Calculated properties

We ran HSE06-D3(BJ)//r2SCAN+rVV10 on the ligand transfer F* + Ga(CH3)3 → CH3* + GaF(CH3)2, which hands CH3 to a top Al atom (originally bonded to 4 F and 2 O) on amorphous-state AlOF (1.39 nm² cell) (remark: not checked against measurements; one site of one small amorphous model; the ligand ends on another atom; the starting site has a lower form) and found that its net reaction energy including product desorption, relative to the separated reactants is 0.85 eV and its energy change on desorption of the gaseous product is 1.08 eV.

We ran RPBE//rev-vdW-DF2 on the reaction Ni(Me-amd)* → Ni(CH3NC(CH3)NCH2)* + H* on Ni/Si-terminated NiSi(010) (axes b < a < c) (Me-amd: N,N'-dimethylacetamidinate) (remark: this method puts whole depositions too far uphill) and found that its ΔE_rxn (species adsorbed separately) is -0.56 eV.

We ran RPBE//r2SCAN+rVV10 on the reaction SiH2(g) → SiH2* (addition to dangling bonds; the Si atom bridges the two sites) at the two atoms of one dimer (bare Si and bare Si) on otherwise H-covered 3C-SiC(001)-2×1 (1.52 nm² cell) (remark: not checked against measurements; a structure isn't fully relaxed) and found that its energy of the product at the best site found, relative to the separated reactants is -3.13 eV.

We ran RPBE//rev-vdW-DF2 on the reaction Ti(N(CH3)2)3(Cp)* + H* → Ti(N(CH3)2)2(Cp)* + HN(CH3)2* on Si/Ti-terminated C54-TiSi2(131) (axes a < b < c) (remark: this method puts whole depositions too far uphill; an adsorbate's ring lies on the surface, and has nearly left its metal) and found that its ΔE_rxn (species adsorbed separately) is -2.32 eV.

We ran r2SCAN+rVV10 on the ligand transfer F* + HBr → Br* + HF, which hands Br to a top Hf atom (originally bonded to 5 F and 3 O) on fluorinated monoclinic HfO2(-111), with 18.3 F per nm² (1.31 nm² cell) (remark: not checked against measurements; a surface atom is also pulled from its site; other bonds change too; the product has a lower form; the starting site has a lower form; the surface is metastable, as it has a lower form) and found that its net reaction energy including product desorption, relative to the separated reactants is 1.14 eV and its energy change on desorption of the gaseous product is 1.06 eV.

We ran optB88-vdW//rev-vdW-DF2 on the dissociation of adsorbed CH3CH2OH to adsorbed CH3CH2O and H on Rh(111) with 1.9 preadsorbed acetylacetonate ligands per nm² (1.57 nm² cell, acac: acetylacetonate) (remark: not checked against measurements) and found that its ΔE_rxn (species adsorbed separately) is 0.19 eV.

When the reaction SiH4* + F* → SiH3* + HF* on Si-terminated TaSi2(10-12) precovered with 15.7 F per nm² (1.53 nm² cell) is calculated with rev-vdW-DF2 (remark: not checked against measurements; the surface itself rearranges; the layer rearranges into a lower form than its reference; an adsorbed state may be short-lived; it may split as it lands; the layer rearranges into a higher form than its reference, and a lower one may exist; the layer has a lower arrangement that the search missed; the search may have missed a lower arrangement of the layer; may include a further rebuilding of the surface), the ΔE_rxn (species adsorbed separately) is 1.53 eV.

When the reaction Si-O + NH3 → Si-NH2 + H-O of one molecule with one Si-O bond in amorphous SiOₓ with x = 1.5 (modelled as Si44O66) (at one 1.63 Å bond picked for a low transition state, with the attacked Si bonded to 3 O and 1 Si, and the leaving O to 2 Si at an angle of 157° to the bond) is calculated with r2SCAN+rVV10 (remark: this method missed its lab check on reaction energies; the glass is a bond-switching model), the ΔEr with respect to the isolated gas molecule and the empty glass host (exothermic if < 0) is 0.57 eV.